Calculated properties

Hg3Te2IBr (C2/m) by r2SCAN+rVV10 shifted to the HSE06 gap → refractive index at long wavelengths 2.72, electronic permittivity 7.39, refractive index at 589 nm 3.06, birefringence at long wavelengths 0.079, birefringence at 589 nm 0.167, onset of direct absorption at 1 per μm 2.47 eV
KBCF6 (P21/c) by r2SCAN shifted to the HSE06 gap → refractive index at long wavelengths 1.37, electronic permittivity 1.89, refractive index at 589 nm 1.38, birefringence at long wavelengths 0.023, birefringence at 589 nm 0.023, Abbe number 120
Tl3Ce2BiSe6 (C2/m) by r2SCAN+rVV10 shifted to the HSE06 gap → refractive index at long wavelengths 2.72, electronic permittivity 7.37, refractive index at 589 nm 2.91, birefringence at long wavelengths 0.023, birefringence at 589 nm 0.036, onset of direct absorption at 1 per μm 3.41 eV
CsCuS (Cmcm) by r2SCAN+rVV10 shifted to the HSE06 gap → refractive index at long wavelengths 2.01, electronic permittivity 4.03, refractive index at 589 nm 2.16, birefringence at long wavelengths 0.358, birefringence at 589 nm 0.587, onset of direct absorption at 1 per μm 2.62 eV
C20H28NiS6 (P-1) by r2SCAN+rVV10 shifted to the HSE06 gap → refractive index at long wavelengths 2.50, electronic permittivity 6.24, refractive index at 589 nm 1.73, birefringence at long wavelengths 1.580, birefringence at 589 nm 0.556, onset of direct absorption at 1 per μm 0.83 eV
C16H12Ag2N8 (P-1) by r2SCAN+rVV10 shifted to the HSE06 gap → refractive index at long wavelengths 1.81, electronic permittivity 3.27, refractive index at 589 nm 1.86, birefringence at long wavelengths 0.365, birefringence at 589 nm 0.408, Abbe number 22
KGdCu2F8 (I422) by r2SCAN shifted to the HSE06 gap → refractive index at long wavelengths 1.49, electronic permittivity 2.23, refractive index at 589 nm 1.50, birefringence at long wavelengths 0.020, birefringence at 589 nm 0.022, Abbe number 80
Tm4O4(BO3)Cl (P21/c) by r2SCAN shifted to the HSE06 gap → refractive index at long wavelengths 1.86, electronic permittivity 3.47, refractive index at 589 nm 1.89, birefringence at long wavelengths 0.047, birefringence at 589 nm 0.050, Abbe number 55